First-principles data

Compound & Space group & System & Theory & Remark & Result \\
\hline
1T-HfS$_2$ & P-3m1, no. 164 & aluminum incorporated on the hafnium sublattice (Al$_\text{Hf}$), in the growth that favours it most, with chemical potentials relative to the elements of -2.92 eV for Al and -5.1 eV for Hf & r2SCAN+rVV10 with HSE06 band edges & not checked against measurements & formation energy with Fermi level at valence band top (charge +1) 1.47 eV; formation energy with Fermi level at valence band top (charge -1) 1.63 eV; formation energy with Fermi level in mid gap 0.70 eV \\
amorphous Si$_{40}$C$_{44}$H$_{60}$ (SiC:H, [H] = 42 at.%) & - & reaction Si-C + NH3 → Si-NH2 + H-C of one molecule with one Si-C bond, lowest found in a search over such bonds & r2SCAN+rVV10 & this method missed its lab check on reaction energies; the glass is a bond-switching model & reaction energy (from the free gas and the empty glass, negative if favourable) -1.15 eV \\
Ga-doped 4H-SiC (P6₃mc, 3.0×10²¹ cm⁻³, 6.25% of C sites substituted) & - & periodic array of neutral dopants, site beside 4 Si (hexagonal), at the undoped r2SCAN lattice, site symmetry 3m, no spin-orbit coupling & DFT (r2SCAN) & not checked against measurements; another form is close in energy, and other methods may prefer it; the valence band edge is ill-defined & shift on doping of the lowest level into which the valence band edge splits (majority spin) -0.275 eV; spectral weight of the lowest level into which the valence band edge splits (majority spin) 69 %; shift on doping of the second-lowest level into which the valence band edge splits (majority spin) 2.342 eV; spectral weight of the second-lowest level into which the valence band edge splits (majority spin) 20 % \\
exposed (100) plane of delta-phase ZnCl$_2$ & - & top Zn atom (originally bonded to 4 Cl) carrying 1 py (py = pyridine), 1.82 nm² cell & r2SCAN+rVV10 & - & Bader charge of the Zn atom 1.23 e; total Bader charge of the ligands 0.13 e; outward displacement of the Zn atom 0.58 Å; length of the Zn atom's shortest bond to the surface 2.36 Å; number of the Zn atom's remaining bonds to the surface 4 \\
rutile SnO$_2$ & - & aluminum incorporated on the tin sublattice (Al$_\text{Sn}$), charge -1, no free-carrier scattering, averaged over directions & PBEsol (partly with r2SCAN force constants) + T-matrix and Boltzmann transport & the same calculation in r2SCAN missed its lab check on dopants that give free carriers; the defect's scattering is probably a little low & lattice thermal conductivity at 300 K (1e17 defects/cm³) 38.4 W/(m K); lattice thermal conductivity at 300 K (1e18 defects/cm³) 38.3 W/(m K); lattice thermal conductivity at 300 K (1e19 defects/cm³) 37.4 W/(m K); lattice thermal conductivity at 300 K (1e20 defects/cm³) 31.7 W/(m K); lattice thermal conductivity at 300 K (1e21 defects/cm³) 17.1 W/(m K) \\
Al segregated at the Σ5 (210)[001] symmetric tilt grain boundary in bcc Mo & - & one solute atom per 0.89 nm² & DFT (r2SCAN) & only its sign was checked against measurements & Rice-Wang change in the work of separation per solute atom (negative if embrittling) (solute at its most stable site on either fracture surface) -0.98 eV; change in the work of separation per area (solute at its most stable site on either fracture surface) -0.18 J/m² \\
wurtzite CdSe & P63mc & Cr on Cd's site & r2SCAN+rVV10 & - & Bader charge of the Cr atom (defect charge +2) 1.29 e; Bader charge of the Cr atom (defect charge +1) 1.27 e; Bader charge of the Cr atom (defect charge 0) 1.13 e \\
AlN & - & aluminum vacancy (V$_\text{Al}$), charge 0, spin 3/2, about C3v symmetry, nucleus: Al with 4 N at 1.86 to 1.91 Å, 3.13 Å from the atom with the most spin, mean of 3 alike & PBEsol on HSE06 geometries & the isotropic part lacks core polarization & isotropic ²⁷Al hyperfine coupling a -5.98 MHz; axial ²⁷Al hyperfine coupling b (A∥ = a + 2b) 0.34 MHz \\
Ga-doped antipolar orthorhombic Pbca HfO$_2$ with 18.8% Ga on the cation sites and 4.69% charge-compensating O vacancies on the O sites & - & stress-free, one quasi-random Hf26Ga6O61 cell & DFT (r2SCAN) & not checked against measurements & shortest edge of the pseudocubic cell 4.994 Å; middle edge of the pseudocubic cell 5.039 Å; longest edge of the pseudocubic cell 5.175 Å \\
O vacancy plus 2 H near the a-SiO$_2$/a-InGaZnO$_4$ heterointerface, model 2 & - & 6.6 Å into the amorphous InGaZnO4 from interface 1 & hybrid DFT (HSE06) & one site in one model; a nearby site is lower; a lower state of another sort isn't counted; a lower structure may be missing; the passivant doesn't stay bonded at the defect; binding against interstitial H probably comes from the glass's unlike sites, not an attraction; includes a wider rearrangement of the stack; an unsure charge correction; not checked against measurements & binding energy (positive if bound) relative to 2 separate atoms of interstitial H 5.0 Å into the amorphous InGaZnO4 (Fermi level at mid-gap of amorphous InGaZnO4) 3.59 eV \\
rutile TiO$_2$ & P4$_2$/mnm, no. 136 & barium incorporated on the titanium sublattice (Ba$_\text{Ti}$) & r2SCAN with HSE06 band edges & a further charge may be stable & highest stable charge 0.00 e; lowest stable charge -2 e \\
amorphous SiO$_2$ with 4.1 OH/nm² & - & reaction ethanedithiol → C2H5S2* + H* (by S-H scission, opening one of the surface's Si-O bonds; ethanedithiol = 1,2-ethanedithiol), 1.45 nm² cell & r2SCAN+rVV10 & one patch of a glass that a learned potential made; the slab has a lower form & H-O distance at the transition state (a bond that the reaction forms) 1.24 Å; S-Si distance at the transition state (a bond that the reaction forms) 2.38 Å; S-H distance at the transition state (a bond that the reaction breaks) 1.60 Å; O-Si distance at the transition state (a bond that the reaction breaks) 1.83 Å; lower bound on the transition state's imaginary frequency 941 cm-1 \\